Computed values

| compound | system | functional | remark | result |
|---|---|---|---|---|
| gas-phase reaction HN(CH3)2 → CH3NH + CH3 | - | rev-vdW-DF2//PBE0-D3(BJ) | - | heat of reaction, ΔH, at 298 K 336.9 kJ/mol |
| bare Pt(111) | MoO2Cl2 adsorbed on a full inhibitor layer of 3-hexyne (bound by hexyne → C6H9* + ½ H2; 3.0 per nm²), less one molecule per cell,, 1.67 nm² cell, gas at 10 Pa | transition-state theory on r²SCAN+rVV10 | not checked against measurements; with estimated vibrations | log10(θ) at adsorption-desorption equilibrium for the intact molecule, 400 °C, reactions ignored -2.2 |